Within r2SCAN+rVV10, delta-AuSn (P63/mmc) (remark: with most of the surface rearranged) is found to have a particle elongation (Gibbs–Wulff construction) of 1.05, a flatness of the crystal's equilibrium form of 1, an average surface energy of the equilibrium crystal shape of 0.869 J/m2, a formation energy of a 5 nm nanoparticle of 0.014 eV atom⁻¹ and an ECS sphericity of 0.98.